Computed values

[r2SCAN+rVV10 on rev-vdW-DF2 geometries] unmodified copper (111), ordered monolayer of the carboxylic acid C5H10O2 (R-COOH → RCOO* + ½ H2, R = butyl) (remark: not checked against measurements; a small difference, which magnifies errors): ΔE_rxn per additional molecule for a coverage change from 3.64 to 4.55 nm⁻² (exothermic if negative) = -1.1 eV, ΔE_rxn per additional molecule for a coverage change from 4.55 to 5.21 nm⁻² (exothermic if negative) = -0.9 eV
[rev-vdW-DF2] the reaction PH* → H* + P* on Ir(111) (remark: not checked against measurements): surface reaction energy ΔE, each adsorbate in its own cell = -0.58 eV
[r²SCAN] non-crystalline In–Ga–Zn oxide with [In]:[Ga]:[Zn] = 2:1:1, Zn atom (bonded to 4 O; 3.72 Å from the defect) at an O vacancy (charge +2; the missing O was bonded to 2 In and 1 Ga; nearest metals In at 2.2 Å, Ga at 2.7 Å, Zn at 2.7 Å, In at 2.7 Å and Zn at 3.0 Å) (remark: such values missed their lab check; a learned potential made the glass): ⁶⁷Zn NMR quadrupolar coupling parameter C_Q = 19.2 MHz, ηQ = 0.85
[HSE06 on r2SCAN+rVV10 geometries] T-phase (P42/nmc) Hf0.5Zr0.5O2 (101) film with 4 layers of metal ions and vacuum on both sides, indices based on a 3.6 × 3.6 × 5.2 Å unit cell, layered Hf/Zr ordering, bare surfaces (remark: not checked against measurements; the k-mesh can miss a band edge): electron affinity from the bulk band edge for the surface with the higher vacuum level = 2.37 eV, electron affinity from the bulk CBM at the surface with the lower vacuum level = 2.37 eV
[PBEsol + Boltzmann transport with a constant relaxation time] SrPtIn intermetallic in Pnma, r2SCAN-optimized geometry with lattice parameters b < a < c (remark: the same calculation in r2SCAN missed its lab check on Hall coefficients for a constant mean free path; so anisotropic that a polycrystal's value can lie far from the mean): ordinary RH (B ∥ a, B → 0, 295 K) = 5.45 ×10⁻¹⁰ m³/C, weak-field ordinary Hall coefficient at 295 K with the magnetic field along the b axis = -0.370 ×10⁻¹⁰ m³/C, low-field ordinary Hall coefficient RH at 295 K for B ∥ c = 2.67 ×10⁻¹⁰ m³/C, direction-averaged initial slope dρ_H/dB of the ordinary Hall resistivity at 295 K (negative if electron-like) = 2.58 ×10⁻¹⁰ m³/C
[r2SCAN+rVV10] Y single atom + V_Se(top) in free-standing 1T-HfSe2 monolayer, adsorbed from below (remark: this method missed its lab check): height above the mid-plane of the sheet = -2.68 Å
[rev-vdW-DF2//r2SCAN+rVV10] clean (111) surface of cubic bixbyite In2O3 following hydrogen adsorption to a coverage of 20.3 atoms/nm², removal of one surface atom as H2O(g), 1.78 nm² surface cell (remark: not checked against measurements; a rebuilt layer, which a real surface needn't reach; an upper bound; electrons probably enter the slab's conduction band, so it's sensitive to the cell and method): energy cost of removal at the easiest site found, with any ligands abstracted from the surface = 0.71 eV
[RPBE on rescaled r2SCAN geometries] Al3Sc in Pm-3m, free-standing 0.71 nm thick (111) film, 3 atomic layers, with 3.5 Cl atoms/nm² adsorbed in an ordered layer on the top face (remark: this method missed its lab check on elements' work functions): average work function of the top and bottom surfaces = 4.25 eV
[DD-r2SCAN] α-Al2O3 in R-3c, F–vacancy defect pair (F(O)–V(Al)), minimum-energy configuration at every charge state (remark: not checked against measurements): relaxation volume (charge state -2, electron reservoir at the VBM) = 4.3 Å^3, trace of the relaxation volume tensor for q = -2, EF at the CBM = -11.8 Å^3, slope of defect formation energy vs. (001) biaxial tensile strain, charge state -2, Fermi level at VBM = -208 meV/%, dE_f/dε for uniaxial stress ∥ [100] (ε > 0 in tension, q = -2, EF = E_VBM, min. over orientations) = -81 meV/%, upper limit over orientations of the formation energy vs. tensile strain slope, uniaxial stress along [100], charge -2, Fermi energy at the valence band edge = -62 meV/%
[RPBE on r2SCAN geometries] Ti in P6_3/mmc, W diffusion by exchange with a vacancy, Ti-site substitutional–vacancy pair, vacancy also on the Ti site (remark: the same calculation in r2SCAN missed its lab check on differences between solutes; a lower path may be missing): activation energy of diffusion with equilibrium vacancies = 2.58 eV, Q at fixed vacancy concentration = 0.50 eV
[LC-ωPBE-D3(BJ)/SMD//B3LYP-D4] the aqueous cleavage of the Si-N bond of Si(NH2)3-NHSiH3 (a cluster model of silicon nitride) by HF2⁻, 3 further explicit waters, etchant at 1 mol/L, an alternative to the lowest path found, associative path (remark: this method missed its lab check; ωB97M-V's Si-N barriers are far below those from measured etch rates): effective activation Gibbs energy at 25 °C (maximum rise above the lowest preceding minimum, reactants included) = 69.7 kJ/mol
[r2SCAN ΔSCF] rutile GeO2 in P4_2/mnm, F–vacancy defect pair (F(O)–V(O)), charge +1, atom: Ge with 4 O at 1.85 to 1.93 Å and 1 F at 2.09 Å, 1.7 Å from the defect (remark: such values missed their lab check): Ge 2p binding energy shift with respect to the pristine bulk = -0.12 eV, initial-state contribution to the Ge 2p core-level shift relative to the perfect crystal = 0.49 eV, final-state contribution to the Ge 2p core-level shift relative to the perfect crystal = -0.61 eV
[transition-state theory on ωB97M-V//PBE0-D3(BJ)] gas-phase reaction ZrEtCl3 → ZrHCl3 + C2H4 (remark: not checked against measurements; the saddle lies below the separated products): log10(k∞/s⁻¹) at 200 °C = -0.9, log10(k∞/s⁻¹) at 300 °C = 1.5, log10(k∞/s⁻¹) at 400 °C = 3.1
[HSE06] beta-Si3N4 in P63/m, interstitial N, charge +2, spin 1/2, about Cs symmetry, nucleus: Si with 4 N at 1.67 to 1.94 Å, 2.68 Å from the atom with the most spin: spin-up minus spin-down electron count in the atom's Voronoi cell = 0.035 electrons, s contribution to the site's PAW-sphere spin magnetisation = 0.005 electrons, Np↑ − Np↓ in the atom's PAW sphere = 0.018 electrons, d-orbital spin population in the atom's PAW sphere = 0.009 electrons
[LAK on r2SCAN geometries] amorphous In-Ga-Zn oxide (In:Ga:Zn = 3:1:2), O atom (of a hydroxyl; neighbours Zn at 1.99 Å (which has 5 O), In at 2.21 Å (6 O), In at 2.45 Å (6 O); H at 0.967 Å; 0.97 Å from the defect) at interstitial H (charge +1; as a hydroxyl; nearest metals Zn at 2.5 Å, Ga at 2.5 Å, In at 2.6 Å, In at 2.8 Å and In at 2.9 Å) (remark: such values missed their lab check; a learned potential made the glass): ¹⁷O quadrupole coupling C_Q (eQV_zz/h) = -6.99 MHz, ηQ = 0.35
[r2SCAN+rVV10] Pca21-phase Hf0.5Zr0.5O2 doped with 12.5% Gd and 6.25% Ge (cation-site basis) and containing 3.12% compensating O vacancies (O-site basis), 0 GPa, Hf13Zr13Gd4Ge2O62 quasirandom supercell, single configuration: cell volume normalized per cation site = 34.25 Å^3, mean polar off-site displacement of the anion sublattice from fluorite = 0.229 Å
[ωB97M-V/SMD//B3LYP-D4] the aqueous oxidation of the Si-Si bond of Si(OH)F2-SiH3 (a cluster model of silicon) by HO2⁻, 3 further explicit waters, etchant at 1 mol/L, multistep oxidation (remark: this method missed its lab check): effective activation Gibbs energy at 25 °C (maximum rise above the lowest preceding minimum, reactants included) = 34.9 kJ/mol, log10 of the pseudo-first-order Eyring rate constant per bond in s⁻¹ at 25 °C and 1 mol/L etchant = 6.7
[r2SCAN on HSE06 geometries] zinc-blende GaAs in F-43m, Ga on As's site, charge -1, spin 1/2, about C3v symmetry, nucleus: Ga with 4 Ga at 2.38 to 2.55 Å, part of the defect and with the most spin: spin-up minus spin-down electron count in the atom's Voronoi cell = 0.218 electrons
[ωB97M-V/SMD//B3LYP-D4] aqueous cleavage of the Si-O bond of Si(OH)3-OAs(OH)2 (a cluster model of arsenic-doped oxide) by F⁻, 3 extra explicit H2O, [etchant] = 1 M, associative pathway (remark: this method missed its lab check): electronic complexation energy (reactant complex minus separated reactants) = -69.7 kJ/mol, electronic energy of the first transition state (Si-F bond formation) relative to the separated reactants = -41.6 kJ/mol, relative electronic energy of the adduct intermediate (separated reactants set to zero) = -59.3 kJ/mol, relative electronic energy of TS2 (Si-O scission, separated reactants as zero) = -35.1 kJ/mol, electronic energy of the exit-channel complex relative to the separated-reactant asymptote = -51.0 kJ/mol
[transition-state theory with Eckart tunneling on CCSD(T)//ωB97X-D3(BJ)] the gas-phase ligand exchange WF6 + AlH(CH3)2 → WHF5 + Al(CH3)2F (remark: not checked against measurements; overstated, as the saddle lies below the reactants; its basis overbinds saddles with such heavy atoms, so the barrier is probably too low): log10 k_HPL at 100 °C (k in cm³/molecule/s) = -14.5, log10 k_HPL at 200 °C (k in cm³/molecule/s) = -14.4, log10 k_HPL at 300 °C (k in cm³/molecule/s) = -14.3, log10 k_HPL at 400 °C (k in cm³/molecule/s) = -14.2
[optB88-vdW//rev-vdW-DF2] Rh(cyclo[CCHCHCHCH])(cod) adsorbed on Rh(111), cod: 1,5-cyclooctadiene (remark: the same calculation in rev-vdW-DF2 missed its lab check): formation energy w.r.t. Rh(s) + CH4(g) + H2(g) = 10.97 eV
[r²SCAN] amorphous InGaZnO4 with a low mass density of 5.24 g cm⁻³, O atom (bonded to 2 In, 1 Ga and 1 Zn; 3.79 Å from the defect) at interstitial H (charge -1; as a hydroxyl; nearest metals Ga at 2.4 Å, Zn at 2.5 Å, Zn at 2.5 Å, In at 2.6 Å and In at 3.1 Å) (remark: such values missed their lab check; a learned potential made the glass; metals trap two of the electrons, and in HSE06 such forms are almost never as stable as charge +1; includes a lasting rearrangement of the glass): ¹⁷O quadrupole coupling C_Q (eQV_zz/h) = 2.92 MHz, ηQ = 0.62
[RPBE//rev-vdW-DF2] MoOI adsorbed on Mo(321) (remark: the same calculation in rev-vdW-DF2 missed its lab check on binding energies): harmonic Gibbs free energy of adsorption at 10 Pa and 200 °C = -4.48 eV, harmonic Gibbs free energy of adsorption at 10 Pa and 300 °C = -4.19 eV, harmonic Gibbs free energy of adsorption at 10 Pa and 400 °C = -3.90 eV
[RPBE//rev-vdW-DF2] the reaction SiClI* → SiCl* + I* on Si-terminated tetragonal MoSi2(112): forward barrier Ea,fwd, referenced to the adsorbed reactant = 0.08 eV
[rev-vdW-DF2] surface-bound CH2C on silicon-terminated TaSi2(10-12): total net Bader charge summed over the adsorbate atoms = -1.49 e, adsorbate-induced work function change, one adsorbate per 1.53 nm² = -0.19 eV, harmonic ν_max of the adsorbate = 3044 1/cm
[ωB97M-V/SMD//B3LYP-D4 with no outer waters] displacement of 2 H2O from [Ca(H2O)9]²⁺(aq) by NH2OH(aq) to form [Ca(NH2OH)(H2O)7]²⁺(aq), ligand, in any protonation state: hydroxylamine (remark: this method missed its lab check; the method's mean absolute error on like measurements is 8.1 log units): log stability constant (log₁₀ K) at 25 °C = 0.5, standard reaction Gibbs energy at 25 °C = -2.9 kJ/mol
[PBEsol] wurtzite AlN co-doped with Li (2.08% of cation sites) and Hf (4.17% of cation sites), 0 GPa, Al45Hf2LiN48 quasirandom supercell, single configuration (remark: the same calculation in r2SCAN+rVV10 missed its lab check): kt² = 10.1 %
[r2SCAN+rVV10] lone magnesium atom on a free-standing one-layer 1H-WSe2 membrane with one vacant Se column (two Se atoms missing) (remark: not checked against measurements): ΔE‡ for passage through the sheet, relative to the landing site = 2.63 eV
[PBE0-D3(BJ)//ωB97X-D3(BJ)] gas-phase electron-impact dissociative ionization Ti(SH) + e⁻ → SH⁺ + Ti + 2e⁻ (remark: not checked against measurements; a ground state's spin is unsure): thermodynamic energy threshold E_thr at 0 K = 13.86 eV
[HSE06 on r2SCAN+rVV10 geometries] antipolar orthorhombic (Pbca) ZrO2 doped with 6.25 cat.% Ti, in-plane cell vectors of the polar phase's (111) plane scaled by 0% biaxial strain, own orientation of lowest energy, one special quasi-random Zr30Ti2O64 cell (remark: not checked against measurements): top of the occupied states relative to that of the polar orthorhombic Pca2_1 film, anion-aligned = -0.10 eV, E_CBM − E_CBM(polar Pca21 film), aligned at the anions = -0.16 eV
[HSE06] SiO2/Si0.75Ge0.25(110) interface with the Si0.75Ge0.25 strained to Si, Si dangling bond (backed by three Si, a centre of the Pb family) with added H near the interface, 0.8 Å from interface 2 on the Si0.75Ge0.25 side (remark: one site in one model; a lower structure may be missing; this method missed its lab check): energy change upon passivation, with atoms supplied by or released as H2 molecules and the Fermi energy at the center of the Si0.75Ge0.25 bandgap (negative when exothermic) = -1.08 eV
[ωB97M-V//ωB97X-D3(BJ)] the gas-phase dissociation In(SH)3⁻ → In(SH)2 + SH⁻ (remark: not checked against measurements): D(0 K) = 2.32 eV